Simulation summary

DFT (PBEsol) gives Ba2AuP (R3m) (remark: without LO-TO splitting) a highest optical phonon frequency at Γ of 203 cm-1.
DFT (PBEsol) gives VTiCN (#160) (external pressure of 7.5 GPa) (remark: without LO-TO splitting) a highest optical phonon frequency at Γ of 737 cm-1.